When AlN₃Sc₂ [Cmc2₁] is calculated with revPBE, the formation energy is -1.6 eV per atom.

When the (11-20) surface of RuCuAl4 [R-3m] (6.1 Å film) is calculated with DFT-LDA, the work function is 4.6 eV.

We ran revPBE on the (10-10) surface of PdTe2 [P-3m1] (17.7 Å film) (remark: doubtful: it includes the strain energy of another functional's geometry) and found that its surface energy is 0.2 J/m².

We ran DFT-LDA on CsF₆KSi(110) [F-43m] (film thickness 9.1 Å) and found that its ionization energy is 8.1 eV.

When ordered VTa₀.₅Nb₀.₅O₄ [C222] is calculated with SevenNet-l3i5 (machine-learned potential), the volume is 13 Å³ per atom.

When a neutral Se-on-Te antisite (site 3 of 3) in Mo4S4SeTe3 [Pm] (24-atom cell, from the pure elements) is calculated with DFT-LDA (remark: doubtful: it includes the strain energy of another functional's geometry), the formation energy is -0.6 eV.

When titanium monosilicide [Cmmm] is calculated with GGA-PBE, the density of states within about 0.4 eV of the Fermi level is 0.627 states/eV per atom.

When GeNiPdSi(010) [P2₁/m] (film thickness 6.9 Å) is calculated with GGA-PBE, the density of states within about 0.2 eV of the Fermi level is 0.406 states/eV per atom.

When Hg3Zn2SeTe4 [R3m] is calculated with GGA-PBEsol, the volume is 31 Å³ per atom.

When a neutral V_Sr center in As₂CSc₂Sr₂ [P-6m2] (cell size N_atoms = 28) is calculated with GGA-PBEsol, the density of states within about 0.4 eV of the Fermi level is 0.415 states/eV per atom.

We ran DFT-LDA on IrNbSi(001) [Pnma] (film thickness 10.9 Å) and found that its calculated band gap is 0.0 eV.

We ran PBE+D3(BJ) on ordered WS₁.₂Se₀.₈ [Cm] and found that its lattice constant a is 15.54 Å, its lattice constant b is 3.208 Å and its lattice constant c is 11.08 Å.